Computed values

* interstitial O at the NiGe(212)/Ge(001) interface, at a coverage of 1.55 × 10¹⁴ atoms cm⁻²: r²SCAN (remark: another sort of site lies lower; the contact is strongly strained; an idealized interface; this method failed its lab check) ΔE (main interface site → interstitial site in Ge interior) 0.76 eV, ΔE (main interface site → interfacial interstitial site) 0.00 eV, interface Ni-site substitution energy relative to the main interface site 0.07 eV, energy difference, bulk interstitial in NiGe minus principal interface site 1.92 eV, relative energy (Ni site in bulk-like NiGe vs. main interface site) 1.51 eV
* interface between crystalline Ir and amorphous ZrO2, with 7 interfacial O atoms per nm²: r²SCAN (remark: a learned potential made the glass; this method failed its lab check) effective work function of the metal on the dielectric 5.894 eV
* interface between crystalline W3TiN4 and amorphous Al2O3, with 7 interfacial O atoms per nm²: r2SCAN with HSE06 band edges (remark: a learned potential made the glass; doubtful) Schottky barrier height for holes 2.608 eV
* BaSrTi2O6(100) (I4mm) [perovskite (110)] deposited on AlP(110) (F-43m): r2SCAN+rVV10 W_sep 1.59 J m-2, smallest cross-interface atomic separation 1.82 Å, interface dipole potential step ΔV -2.25 eV
* HoN(100) (Fm-3m) covered by CuCl(100) (F-43m): r2SCAN+rVV10 with HSE06 band edges (remark: 4f levels left out) VBM of CuCl relative to HoN -0.42 eV, CBM of CuCl relative to HoN 1.12 eV
* Pnma GdScO3(001) on P63/m Si3N4(10-10): r2SCAN+rVV10 W_sep 2.18 J m-2, smallest cross-interface atomic separation 1.68 Å, interface dipole potential step ΔV -2.80 eV
* HfO2(110) (Fm-3m) deposited on RbI(100) (Fm-3m): r2SCAN+rVV10 W_sep 0.64 J m-2, smallest cross-interface atomic separation 2.86 Å, interface dipole potential step ΔV 0.27 eV
* Ge2Sb2Te5(0001) (P-3m1) covered by InN(0001)A (P63mc): r2SCAN+rVV10 with HSE06 band edges VBM of InN relative to Ge2Sb2Te5 -1.43 eV, CBM of InN relative to Ge2Sb2Te5 -1.08 eV
* amorphous Tm0.8Y0.2O1.5/GaN heterojunction: r²SCAN (remark: a learned potential made the glass) volumetric mass density of the gate dielectric 8.178 g/cm^3, insulator ε∞ 3.770
* PtAs2(100) (Pa-3) deposited on CuBSe2(110) (I-42d): r2SCAN+rVV10 W_sep 0.78 J m-2, smallest cross-interface atomic separation 2.08 Å, interface dipole potential step ΔV 0.48 eV
* Zr5Si3(0001) (P63/mcm) deposited on MgAg(111) (Pm-3m): r2SCAN+rVV10 W_sep 3.04 J m-2, smallest cross-interface atomic separation 2.55 Å, work function difference (Zr5Si3 minus MgAg) -0.99 eV
* amorphous Ta0.6Al0.4O1.8N0.2/GaN heterojunction: dielectric-dependent PBE0 (remark: a learned potential made the glass) computed gate dielectric bandgap 5.457 eV
* AlN(10-10) (P63mc) deposited on HfN(100) (Fm-3m): r2SCAN+rVV10 (remark: this method missed its lab check) electronic contribution to the film's out-of-plane dielectric constant 4.20
* ZrIr3(110) (Pm-3m) deposited on LiZnP(110) (F-43m): r2SCAN+rVV10 smallest cross-interface atomic separation 2.23 Å, interface dipole potential step ΔV 1.18 eV
* Rh(001)/thortveitite-type Y2Si2O7(110) interface: r2SCAN+rVV10 interfacial spacing d 2.10 Å
* LaPt2 on CdTe(110): r²SCAN interfacial energy -0.09 J m-2
* WSeS/WSe2 van der Waals heterostructure: r2SCAN+rVV10 with HSE06 band edges CBM of WSeS relative to WSe2 -0.460 eV
* interface between crystalline Nb and amorphous HfO2, with 2 interfacial O atoms per nm²: r²SCAN (remark: a learned potential made the glass) work function Φ of the detached electrode 4.534 eV, unrelaxed interfacial separation energy per unit area 2.678 J m-2
* Bi2O3(010) (P21/c) deposited on InGaO3(0001) (P63/mmc): r2SCAN+rVV10 W_sep 0.98 J m-2, smallest cross-interface atomic separation 1.80 Å, interface dipole potential step ΔV -0.30 eV
* Si→Sb substitution at the NiSi2(001)/Si(001) junction interface, at a coverage of 1.69 × 10¹⁴ atoms cm⁻²: r²SCAN (remark: the Fermi level reaches a band edge; an idealized interface; this method failed its lab check) n-type Schottky barrier height -0.04 eV, hole barrier height 0.82 eV
* crystalline Ta3MoN4 on amorphous HfSiO4: r²SCAN (remark: a learned potential made the glass) work function Φ of the detached electrode 5.155 eV, unrelaxed interfacial separation energy per unit area 0.928 J m-2
* Hf3Ge2(100) (P4/mbm) deposited on PrOI(001) (P4/nmm): r2SCAN+rVV10 (remark: this method failed a lab check: work of separation) W_sep 0.46 J m-2
* InPO4(010) (Cmcm) deposited on PdSe(110) (P42/mbc): r2SCAN+rVV10 W_sep 0.66 J m-2, smallest cross-interface atomic separation 2.09 Å, interface dipole potential step ΔV 1.62 eV
* TiN(001) on PbO(001) (litharge structure): r2SCAN+rVV10 (remark: this method failed its lab check) W_sep 0.38 J m-2, work of adhesion (capped at twice the metal surface energy) 0.38 J m-2, Young contact angle θY 142 degrees
* amorphous Nd2Zn2O5 on Si: r²SCAN (remark: a learned potential made the glass; this method failed its lab check) volumetric mass density of the gate dielectric 6.237 g/cm^3, insulator ε∞ 4.096
* Sn(100)/olivine-type Mg2SiO4(100) interface: r2SCAN+rVV10 with HSE06 band edges Schottky barrier height for electrons 3.55 eV
* In0.6875Al0.3125As/In0.125Ga0.875As0.3125Sb0.6875 on InP(001): HSE06+SOC CBM of In0.125Ga0.875As0.3125Sb0.6875 relative to In0.6875Al0.3125As 0.262 eV, VBM of In0.6875Al0.3125As relative to In0.125Ga0.875As0.3125Sb0.6875 -0.767 eV, computed bandgap of In0.6875Al0.3125As 1.003 eV, computed bandgap of In0.125Ga0.875As0.3125Sb0.6875 0.498 eV
* RbLaS2(0001) (R-3m) deposited on ZrO2(111) (Fm-3m): r2SCAN+rVV10 W_sep 0.19 J m-2, smallest cross-interface atomic separation 3.03 Å, interface dipole potential step ΔV -1.05 eV
* P6/mmm LaGa2(0001) on Pca21 ZrO2(100): r2SCAN+rVV10 with HSE06 band edges (remark: this method failed a lab check: a barrier's change between two metals on one substrate) Schottky barrier height for electrons 0.83 eV, Schottky barrier height for holes 4.67 eV
* P21 Te2O5(001) on C2/c Nb2O5(100): r2SCAN+rVV10 W_sep 1.12 J m-2, smallest cross-interface atomic separation 2.04 Å, interface dipole potential step ΔV -0.17 eV
* TiAl3(001) (I4/mmm)/BaNb2O6(021) (C2221) Schottky contact: r2SCAN+rVV10 with HSE06 band edges (remark: this method failed a lab check: a barrier's change between two metals on one substrate) Schottky barrier height for electrons 0.30 eV, Schottky barrier height for holes 4.04 eV
* InP/Cd0.1875Mg0.8125S0.125Se0.875 heterojunction, (110) orientation, at the in-plane lattice constant of InP: HSE06+SOC VBM of InP relative to Cd0.1875Mg0.8125S0.125Se0.875 1.193 eV, computed bandgap of InP 1.384 eV, computed bandgap of Cd0.1875Mg0.8125S0.125Se0.875 3.072 eV